Computed values

MACE-MPA-0 (machine-learned potential) gives CsNa4LiBi2 (P3m1) an average volume per atom of 36.7 Å³/atom.